Within HSE, O-deficient site (V_O) with 2 F added, close to the a-Al2O3/a-SiO2 interface (z = 1.2 Å into amorphous Al2O3, with z = 0 at interface 1) (remark: one site in one model) is found to have a net spin moment (charge state 0) of 0.00 μB. hydrogen at an interstitial site near the junction of monoclinic-phase HfO2(001) and amorphous SiO2 (site in a-SiO2 at 4.4 Å from interface no. 2, bound to 1 O in the +1 state and to 1 Si in the -1 state) was studied in HSE (remark: one site in one model; its depth differs with its charge), where its net spin moment (charge state +1) equals 0.00 μB, its length of the H atom's shortest bond, to O (charge state +1) equals 0.971 Å and its intrinsic atomic orbital (IAO) charge of the H atom (charge state +1) equals 0.47 e. interstitial H near the interface of HfO2/SiO2 on Si(001) (in amorphous SiO2, 1.6 Å from interface 1 (SiO2 on the top Si(001) surface), bonded to 1 Si for q = +1 and 1 Si for q = -1) was studied in HSE (remark: one site in one model), where its net spin moment (charge state -1) equals 0.00 μB, its length of the H atom's shortest bond, to Si (charge state -1) equals 1.464 Å and its intrinsic atomic orbital (IAO) charge of the H atom (charge state -1) equals -0.18 e. Within HSE, an adatom of H on free-standing monolayer MoS2 (2H) under 2% biaxial compression (remark: such sites, shapes and spins missed their lab check) is found to have a net spin moment (charge +1) of 0.0 μB, a distance from the H atom to its nearest neighbour, S (charge +1) of 1.35 Å, a height of the H atom above the sheet's outer atomic plane (charge +1) of 1.26 Å, a Bader charge of the H atom (charge +1) of 0.11 e, a net spin moment (charge 0) of 1 μB and a distance from the H atom to its nearest neighbour, S (charge 0) of 1.39 Å.